Ta3B2 (space group P4/mbm, No. 127)
functional: optB88-vdW//rev-vdW-DF2
remark: not checked against measurements
Gibbs free energy of formation at 200 °C (harmonic approximation): -0.628 eV/atom
Gibbs free energy of formation at 300 °C (harmonic approximation): -0.623 eV/atom
Gibbs free energy of formation at 400 °C (harmonic approximation): -0.619 eV/atom

CoSb2-type RhP2
functional: rev-vdW-DF2
remark: not checked against measurements
ΔGf(200 °C) in the harmonic approximation, relative to solid Rh and black P: -0.651 eV/atom
ΔGf(300 °C) in the harmonic approximation, relative to solid Rh and black P: -0.645 eV/atom
ΔGf(400 °C) in the harmonic approximation, relative to solid Rh and black P: -0.638 eV/atom

hexagonal VSi2
functional: optB88-vdW//rev-vdW-DF2
remark: not checked against measurements
Gibbs free energy of formation at 200 °C (harmonic approximation): -0.302 eV/atom
Gibbs free energy of formation at 300 °C (harmonic approximation): -0.297 eV/atom
Gibbs free energy of formation at 400 °C (harmonic approximation): -0.293 eV/atom

rutile-type NiF2
functional: RPBE//rev-vdW-DF2
remark: not checked against measurements; open d shells are described poorly without a U
harmonic formation free energy at 200 °C relative to solid Ni and gaseous F2 at 1 bar: -1.372 eV/atom
harmonic formation free energy at 300 °C relative to solid Ni and gaseous F2 at 1 bar: -1.318 eV/atom
harmonic formation free energy at 400 °C relative to solid Ni and gaseous F2 at 1 bar: -1.265 eV/atom

orthorhombic RuB2
functional: optB88-vdW//rev-vdW-DF2
remark: not checked against measurements; has imaginary modes
Gibbs free energy of formation at 200 °C (harmonic approximation): -0.261 eV/atom
Gibbs free energy of formation at 300 °C (harmonic approximation): -0.263 eV/atom
Gibbs free energy of formation at 400 °C (harmonic approximation): -0.264 eV/atom

corundum V2O3 (space group R-3c)
functional: RPBE//rev-vdW-DF2
remark: not checked against measurements; open d shells are described poorly without a U
harmonic formation free energy at 200 °C relative to solid V and gaseous O2 at 1 bar: -1.785 eV/atom
harmonic formation free energy at 300 °C relative to solid V and gaseous O2 at 1 bar: -1.725 eV/atom
harmonic formation free energy at 400 °C relative to solid V and gaseous O2 at 1 bar: -1.666 eV/atom

ZrBr (space group R-3m, No. 166)
functional: r2SCAN+rVV10//rev-vdW-DF2
remark: not checked against measurements; its phonons are doubtful
harmonic formation free energy at 200 °C relative to solid Zr and gaseous Br2 at 1 bar: -1.116 eV/atom
harmonic formation free energy at 300 °C relative to solid Zr and gaseous Br2 at 1 bar: -1.071 eV/atom
harmonic formation free energy at 400 °C relative to solid Zr and gaseous Br2 at 1 bar: -1.027 eV/atom

monoclinic Nb6C5 (space group C2/m)
functional: RPBE//rev-vdW-DF2
remark: not checked against measurements
Gibbs free energy of formation at 200 °C (harmonic approximation): -0.605 eV/atom
Gibbs free energy of formation at 300 °C (harmonic approximation): -0.601 eV/atom
Gibbs free energy of formation at 400 °C (harmonic approximation): -0.597 eV/atom

alpha-PtI4
functional: rev-vdW-DF2
remark: not checked against measurements
harmonic formation free energy at 200 °C relative to solid Pt and gaseous I2 at 1 bar: -0.118 eV/atom
harmonic formation free energy at 300 °C relative to solid Pt and gaseous I2 at 1 bar: -0.055 eV/atom
harmonic formation free energy at 400 °C relative to solid Pt and gaseous I2 at 1 bar: 0.008 eV/atom

Hf3P (space group P42/n, No. 86)
functional: rev-vdW-DF2
remark: not checked against measurements
ΔGf(200 °C) in the harmonic approximation, relative to solid Hf and black P: -0.790 eV/atom
ΔGf(300 °C) in the harmonic approximation, relative to solid Hf and black P: -0.786 eV/atom
ΔGf(400 °C) in the harmonic approximation, relative to solid Hf and black P: -0.782 eV/atom

Magnéli phase V4O7
functional: r2SCAN+rVV10//rev-vdW-DF2
remark: not checked against measurements; open d shells are described poorly without a U
harmonic formation free energy at 200 °C relative to solid V and gaseous O2 at 1 bar: -2.433 eV/atom
harmonic formation free energy at 300 °C relative to solid V and gaseous O2 at 1 bar: -2.373 eV/atom
harmonic formation free energy at 400 °C relative to solid V and gaseous O2 at 1 bar: -2.313 eV/atom

IrO2 (space group P42/mnm, No. 136)
functional: optB88-vdW//rev-vdW-DF2
remark: not checked against measurements
harmonic formation free energy at 200 °C relative to solid Ir and gaseous O2 at 1 bar: -0.688 eV/atom
harmonic formation free energy at 300 °C relative to solid Ir and gaseous O2 at 1 bar: -0.622 eV/atom
harmonic formation free energy at 400 °C relative to solid Ir and gaseous O2 at 1 bar: -0.557 eV/atom

gamma-CuBr
functional: optB88-vdW//rev-vdW-DF2
remark: not checked against measurements
harmonic formation free energy at 200 °C relative to solid Cu and gaseous Br2 at 1 bar: -0.295 eV/atom
harmonic formation free energy at 300 °C relative to solid Cu and gaseous Br2 at 1 bar: -0.266 eV/atom
harmonic formation free energy at 400 °C relative to solid Cu and gaseous Br2 at 1 bar: -0.236 eV/atom

B2 ScZn
functional: optB88-vdW//rev-vdW-DF2
remark: not checked against measurements
Gibbs free energy of formation at 200 °C (harmonic approximation): -0.402 eV/atom
Gibbs free energy of formation at 300 °C (harmonic approximation): -0.399 eV/atom
Gibbs free energy of formation at 400 °C (harmonic approximation): -0.396 eV/atom

ZrF4 (space group P21/c)
functional: r2SCAN+rVV10//rev-vdW-DF2
remark: not checked against measurements
harmonic formation free energy at 200 °C relative to solid Zr and gaseous F2 at 1 bar: -3.753 eV/atom
harmonic formation free energy at 300 °C relative to solid Zr and gaseous F2 at 1 bar: -3.686 eV/atom
harmonic formation free energy at 400 °C relative to solid Zr and gaseous F2 at 1 bar: -3.619 eV/atom

MoBr3 (space group P63/mcm, No. 193)
functional: r2SCAN+rVV10//rev-vdW-DF2
remark: not checked against measurements; has imaginary modes; open d shells are described poorly without a U
harmonic formation free energy at 200 °C relative to solid Mo and gaseous Br2 at 1 bar: -0.710 eV/atom
harmonic formation free energy at 300 °C relative to solid Mo and gaseous Br2 at 1 bar: -0.653 eV/atom
harmonic formation free energy at 400 °C relative to solid Mo and gaseous Br2 at 1 bar: -0.597 eV/atom

WP2 (space group Cmc21, No. 36)
functional: rev-vdW-DF2
remark: not checked against measurements
ΔGf(200 °C) in the harmonic approximation, relative to solid W and black P: -0.386 eV/atom
ΔGf(300 °C) in the harmonic approximation, relative to solid W and black P: -0.380 eV/atom
ΔGf(400 °C) in the harmonic approximation, relative to solid W and black P: -0.375 eV/atom

B2 RhAl (space group Pm-3m)
functional: RPBE//rev-vdW-DF2
remark: not checked against measurements
Gibbs free energy of formation at 200 °C (harmonic approximation): -1.042 eV/atom
Gibbs free energy of formation at 300 °C (harmonic approximation): -1.037 eV/atom
Gibbs free energy of formation at 400 °C (harmonic approximation): -1.033 eV/atom

V8C7 (space group P4332, No. 212)
functional: r2SCAN+rVV10//rev-vdW-DF2
remark: not checked against measurements
Gibbs free energy of formation at 200 °C (harmonic approximation): -0.657 eV/atom
Gibbs free energy of formation at 300 °C (harmonic approximation): -0.651 eV/atom
Gibbs free energy of formation at 400 °C (harmonic approximation): -0.646 eV/atom

Ni5P4 (space group P63mc)
functional: RPBE//rev-vdW-DF2
remark: not checked against measurements
ΔGf(200 °C) in the harmonic approximation, relative to solid Ni and black P: -0.459 eV/atom
ΔGf(300 °C) in the harmonic approximation, relative to solid Ni and black P: -0.458 eV/atom
ΔGf(400 °C) in the harmonic approximation, relative to solid Ni and black P: -0.457 eV/atom